Computed values

Task: estimate the PBEsol result for the (010) surface of Cs2SnHg2Te4 (space group C2/m) (7.0 Å film).
Answer: surface energy 0.22 J/m²

Task: estimate the PBEsol result for the Cd2STe (100) surface (space group Pmn21) (6.5 Å film).
Answer: surface energy 0.33 J/m²

Q: What does PBEsol give for the (110) surface of Hf5MnRh4 (space group P4/mmm) (9.0 Å film)?
A: The surface energy is 1.93 J/m².

Q: What does HSEsol+SOC give for the La3B2N4 (100) surface (space group Immm) (7.2 Å film) (remark: doubtful: it includes the strain energy of another functional's geometry)?
A: The surface energy is 1.46 J/m².

Q: What does PBEsol give for the YHOSe (010) surface (space group P21/m) (9.9 Å film)?
A: The surface energy is 0.71 J/m².

Q: What does PET-OMAD-S+D3(BJ) (machine-learned potential) give for the (11-20) surface of ScAgTe2 (space group R3m) (4.2 Å film)?
A: The surface energy is 0.64 J/m².

Q: What does r2SCAN give for the Pd2AgCuIn (11-20) surface (space group R3m) (8.7 Å film) (remark: doubtful: the cells may differ in a second way, such as a distortion that only some of them made, so their differences needn't come from the stated change)?
A: The surface energy is 0.63 J/m².

Task: estimate the TM result for the Rb2LiRhBr6 (10-10) surface (space group P-3m1) (18.9 Å film) (remark: doubtful: it includes the strain energy of another functional's geometry).
Answer: surface energy 0.14 J/m²